DFT results

crystal & space group & theory & ΔE$_f$ [eV atom⁻¹] \\
\hline
BaYCuSe$_3$ & Cmcm, orthorhombic & GGA-PBE & -1.61 \\
RbMn$_2$Te$_2$ & Fmmm, orthorhombic & r²SCAN & -0.72 \\